Calculated properties

1. interstitial O in amorphous In-Ga oxide (In:Ga = 1:5): r²SCAN (remark: a learned potential made the glass; not checked against measurements, and a related check on crystals missed) standard deviation over sites of the transition level (0/-2) 0.19 eV
2. an O vacancy holding one H in amorphous In-Ga-Sn oxide (In:Ga:Sn = 4:1:1): HISS (remark: a learned potential made the glass; not checked against measurements; some of its traps are shallow in r2SCAN, and may ionise in a larger cell; leaves out sites that trap nothing; at some sites another trap is over 1 eV lower) standard deviation over sites of the transition level (+1/-1) 0.30 eV, standard deviation over sites of the transition level (+1/-1, after any downhill hop at each charge) 0.44 eV
3. V_O–H complex with a single H in a-InGaZnO4 (quenched at 270 K/ps): r²SCAN (remark: a learned potential made the glass; not checked against measurements; the RPA puts such levels lower in energy; some of its traps are shallow in r2SCAN, and may ionise in a larger cell; leaves out sites that trap nothing; at some sites another trap is over 1 eV lower) standard deviation over sites of the transition level (+1/-1) 0.33 eV, standard deviation over sites of the transition level (+1/-1, after any downhill hop at each charge) 0.29 eV